Computed values

RPBE//r2SCAN+rVV10 run on HfF4(100) with one added HfF4 unit, reaction Hf* + 4 F* + 3 CH4(g) → HfF(CH3)3(g) + 3 HF(g) at the added Hf atom (originally bonded to 6 F), 1.52 nm² cell (remark: r2SCAN+rVV10 missed its lab check on which materials etch) finished: ΔE_overall per atom removed = 6.89 eV
rev-vdW-DF2//r2SCAN+rVV10 run on GaF3(01-12) with one added GaF3 unit, reaction Ga* + 3 F* + 2 Hhfac(g) → GaF(hfac)2(g) + 2 HF(g) at the added Ga atom (originally bonded to 6 F), 2.01 nm² cell (remark: r2SCAN+rVV10 missed its lab check on which materials etch) finished: ΔE_overall per atom removed = 1.37 eV
r2SCAN+rVV10 run on bare wz-ZnO(10-10), reaction Zn* + 2 Hhfac(g) → Zn vacancy holding 2 H + Zn(hfac)2(g) at a top Zn atom (originally bonded to 3 O), cell area 1.34 nm² (remark: this method missed its lab check on which materials etch; a structure isn't fully relaxed) finished: ΔE_overall per atom removed = -1.13 eV
rev-vdW-DF2//r2SCAN+rVV10 run on fluorinated β-Ga2O3(010) with 11.6×10¹⁴ F/cm², reaction Ga* + 3 F* + Htfac(g) → Ga vacancy + GaF2(tfac)(g) + HF(g) (tfac = trifluoroacetylacetonate) at a top Ga atom (originally bonded to 3 F and 2 O), cell area 1.37 nm² (remark: r2SCAN+rVV10 missed its lab check on which materials etch; the surface is metastable, as it has a lower form) finished: ΔE_overall per atom removed = 3.23 eV
RPBE//r2SCAN+rVV10 run on β-ZrF4(-111), reaction Zr* + 4 F* + pyridine(g) → Zr vacancy + ZrF4(py)(g) (py = pyridine) at a top Zr atom (originally bonded to 6 F), 1.80 nm² cell (remark: not checked against measurements) finished: ΔE_overall per atom removed = -0.12 eV
RPBE//r2SCAN+rVV10 run on (111)-oriented BaF2 surface, reaction Ba* + 2 F* + Hacac(g) → Ba vacancy + BaF(acac)(g) + HF(g) at a top Ba atom (originally bonded to 7 F), cell area 1.48 nm² (remark: r2SCAN+rVV10 missed its lab check on which materials etch) finished: ΔE_overall per atom removed = 4.16 eV
ωB97M-V//r2SCAN+rVV10 run on ZnCl2 bulk phase in Pna21, etch reaction ZnCl2(s) + 2 CH3CN(g) → ZnCl2(CH3CN)2(g) (remark: only r2SCAN+rVV10 has a lab check's verdict) finished: ΔE_overall per atom removed = 0.45 eV
HSE06-D3(BJ)//r2SCAN+rVV10 run on fluorinated (111)-oriented slab of bixbyite In2O3 with 3.4 × 10¹⁴ fluorine atoms per cm², reaction In* + 3 F* + CH4(g) → In vacancy + InF2(CH3)(g) + HF(g) at a top In atom (originally bonded to 3 O and 3 F), cell area 1.78 nm² (remark: r2SCAN+rVV10 missed its lab check on which materials etch) finished: ΔE_overall per atom removed = 6.46 eV
HSE06-D3(BJ)//r2SCAN+rVV10 run on α-AlF3(01-12) with one added AlF3 unit, reaction Al* + 3 F* + 3 H2(g) → AlH3(g) + 3 HF(g) at the added Al atom (originally bonded to 5 F), 1.92 nm² cell (remark: r2SCAN+rVV10 missed its lab check on which materials etch) finished: ΔE_overall per atom removed = 8.01 eV
RPBE//r2SCAN+rVV10 run on fluorinated monoclinic ZrO2(-111), with 18.0 F per nm², reaction Zr* + 4 F* + 3 CH3OH(g) → Zr vacancy + ZrF(OCH3)3(g) + 3 HF(g) at a top Zr atom (originally bonded to already come out onto the surface, 6.4 Å from its site, and has 6 F), in a rebuilt form of the surface, 1.33 nm² cell (remark: r2SCAN+rVV10 missed its lab check on which materials etch; the surface has many rebuilt forms, and lower ones may exist; the surface is metastable, as it has a lower form) finished: ΔE_overall per atom removed = 2.39 eV
RPBE//r2SCAN+rVV10 run on (0001)-oriented LaF3 surface, reaction La* + 3 F* + SiCl4(g) → La vacancy + LaF2Cl(g) + SiFCl3(g) at a top La atom (originally bonded to 9 F), cell area 1.33 nm² (remark: r2SCAN+rVV10 missed its lab check on which materials etch) finished: ΔE_overall per atom removed = 2.64 eV
ωB97M-V//r2SCAN+rVV10 run on (110)-oriented ZnF2 surface, reaction Zn* + 2 F* + H2(g) → Zn vacancy + ZnHF(g) + HF(g) at a top Zn atom (originally bonded to 5 F), cell area 1.65 nm² (remark: r2SCAN+rVV10 missed its lab check on which materials etch) finished: ΔE_overall per atom removed = 4.03 eV
rev-vdW-DF2//r2SCAN+rVV10 run on fluorinated monoclinic HfO2(-111), with 18.3 F per nm², reaction Hf* + 4 F* + 2 Hacnac(g) → Hf vacancy + HfF2(acnac)2(g) + 2 HF(g) (acnac = 4-iminopent-2-en-2-olate) at a top Hf atom (originally bonded to already come out onto the surface, 6.3 Å from its site, and has 6 F), in a rebuilt form of the surface, 1.31 nm² cell (remark: r2SCAN+rVV10 missed its lab check on which materials etch; the surface has many rebuilt forms, and lower ones may exist; the surface is metastable, as it has a lower form) finished: ΔE_overall per atom removed = 2.19 eV
HSE06-D3(BJ)//r2SCAN+rVV10 run on fluorinated α-Al2O3(0001) with 15.3 F/nm², reaction Al* + 3 F* + 3 Hhfac(g) → Al vacancy + Al(hfac)3(g) + 3 HF(g) at a top Al atom (originally bonded to 3 O and 3 F), cell area 1.37 nm² (remark: r2SCAN+rVV10 missed its lab check on which materials etch) finished: ΔE_overall per atom removed = 3.14 eV
rev-vdW-DF2//r2SCAN+rVV10 run on amorphous AlOF (a-AlOF), reaction Al* + 3 F* + 2 pyridine(g) → Al vacancy + AlF3(py)2(g) (py = pyridine) at a top Al atom (originally bonded to 4 F and 2 O), surface: rebuilt, cell area: 1.39 nm² (remark: not checked against measurements; one site of one small amorphous model) finished: ΔE_overall per atom removed = 2.07 eV
r2SCAN+rVV10 run on NiCl2 bulk phase in R-3m, etch reaction NiCl2(s) + Htfac(g) → NiCl(tfac)(g) + HCl(g) (tfac = trifluoroacetylacetonate) finished: ΔE_overall per atom removed = 2.35 eV
r2SCAN+rVV10 run on InF3(01-12), reaction In* + 3 F* + 2 pyridine(g) → In vacancy + InF3(py)2(g) (py = pyridine) at a top In atom (originally bonded to 6 F), 1.17 nm² cell (remark: not checked against measurements) finished: ΔE_overall per atom removed = 2.20 eV
ωB97M-V//r2SCAN+rVV10 run on (100)-oriented HfF4 surface, reaction Hf* + 4 F* + HNMe2(g) → Hf vacancy + HfF3(NMe2)(g) + HF(g) at a top Hf atom (originally bonded to 6 F), cell area 1.52 nm² (remark: r2SCAN+rVV10 missed its lab check on which materials etch) finished: ΔE_overall per atom removed = 4.78 eV
ωB97M-V//r2SCAN+rVV10 run on ScF3(100) at its fivefold site, reaction Sc* + 3 F* + HI(g) → Sc vacancy + ScF2I(g) + HF(g) at a top Sc atom (originally bonded to 5 F), 1.62 nm² cell (remark: r2SCAN+rVV10 missed its lab check on which materials etch; the vacancy's form may be peculiar to r2SCAN+rVV10) finished: ΔE_overall per atom removed = 5.63 eV
RPBE//r2SCAN+rVV10 run on Cu(111) with an adatom, reaction Cu* + HCl(g) + PMe3(g) → CuCl(PMe3)(g) + 0.5 H2(g) at the added Cu atom (originally bonded to 3 Cu), cell area 1.37 nm² (remark: not checked against measurements) finished: ΔE_overall per atom removed = -1.27 eV
rev-vdW-DF2//r2SCAN+rVV10 run on (10-14)-oriented CoCl2 surface, reaction Co* + 2 Cl* + pyridine(g) → Co vacancy + CoCl2(py)(g) (py = pyridine) at a top Co atom (originally bonded to 5 Cl), cell area 1.49 nm² (remark: not checked against measurements) finished: ΔE_overall per atom removed = 0.80 eV
RPBE//r2SCAN+rVV10 run on bare (100) facet of NiO, reaction Ni* + 2 HCOOH(g) → Ni vacancy holding 2 H + Ni(HCOO)2(g) at a top Ni atom (originally bonded to 5 O), cell area 1.38 nm² (remark: r2SCAN+rVV10 missed its lab check on which materials etch; another spin state is close in energy) finished: ΔE_overall per atom removed = 0.74 eV